{"compound": "K₂Ni₃Se₄ (potassium nickel selenide)", "space_group": "Fddd", "method": "DFT (PBE)", "formation energy [eV per atom]": -0.64}
{"compound": "iron(III) niobate (FeNbO₄)", "space_group": "Pnc2", "method": "r2SCAN+rVV10", "formation energy [eV per atom]": -2.43}
{"compound": "BaThBr₆ (barium thorium bromide)", "space_group": "Pmma", "method": "r2SCAN+rVV10", "formation energy [eV per atom]": -2.15}
{"compound": "Ba2LaBiSe2", "space_group": "I4/mmm", "method": "DFT (PBE)", "formation energy [eV per atom]": -1.70}
{"compound": "LiBaI3", "space_group": "P21/m", "method": "r2SCAN meta-GGA", "formation energy [eV per atom]": -1.78}
{"compound": "K₂AgNbS₄ (potassium silver niobium sulfide)", "space_group": "I4̄", "method": "r2SCAN+rVV10", "formation energy [eV per atom]": -1.11}
{"compound": "Sr₂NiH₅ (strontium nickel hydride)", "space_group": "Pmn2₁", "method": "r2SCAN meta-GGA", "formation energy [eV per atom]": -0.54}
{"compound": "MnNiP", "space_group": "Pnma", "method": "r2SCAN meta-GGA", "formation energy [eV per atom]": -0.64}
{"compound": "Cs₂MgF₄ (cesium magnesium fluoride)", "space_group": "I4/mmm", "method": "HSE06 hybrid DFT", "formation energy [eV per atom]": -3.17}
{"compound": "CaPb6Ti7O21", "space_group": "P4mm", "method": "r2SCAN+rVV10", "formation energy [eV per atom]": -2.72}
{"compound": "Li2Ba6Cd2S9", "space_group": "P3m1", "method": "DFT (PBEsol)", "formation energy [eV per atom]": -1.65}
{"compound": "SrMgAg intermetallic", "space_group": "Pnma", "method": "DFT (PBE)", "formation energy [eV per atom]": -0.27}
{"compound": "TbAuBi intermetallic", "space_group": "P6₃mc", "method": "r2SCAN meta-GGA", "formation energy [eV per atom]": -0.70}
{"compound": "SrAgP", "space_group": "P63/mmc", "method": "DFT (PBE)", "formation energy [eV per atom]": -0.78}
{"compound": "half-Heusler HfRhSb", "method": "DFT (PBE)", "formation energy [eV per atom]": -0.92}
{"compound": "GdBO3", "space_group": "P21/m", "method": "r2SCAN+rVV10", "formation energy [eV per atom]": -3.31}
{"compound": "hexagonal cesium tetrafluoroaluminate", "method": "DFT (PBE)", "formation energy [eV per atom]": -3.34}
{"compound": "SrMnGe₃ (strontium manganese germanide)", "space_group": "P6₃/mmc", "method": "DFT (PBE)", "formation energy [eV per atom]": -0.29}
{"compound": "Ca3ZnSi5O14", "space_group": "P321", "method": "HSE06 hybrid DFT", "formation energy [eV per atom]": -2.88}
{"compound": "Gd₂CBr", "space_group": "P6₃/mmc", "method": "r2SCAN meta-GGA", "formation energy [eV per atom]": -1.12}
{"compound": "MnWI₅ (manganese tungsten iodide)", "space_group": "Cmme", "method": "r2SCAN+U", "formation energy [eV per atom]": -0.48}
{"compound": "IrBe intermetallic", "space_group": "P2₁3", "method": "DFT (PBE)", "formation energy [eV per atom]": -0.40}
{"compound": "Au₃P₃H₄", "space_group": "I2₁2₁2₁", "method": "r2SCAN meta-GGA", "formation energy [eV per atom]": -0.08}
{"compound": "hafnium disulfide (HfS₂)", "space_group": "P6₃/mmc", "method": "r2SCAN+D4", "formation energy [eV per atom]": -1.57}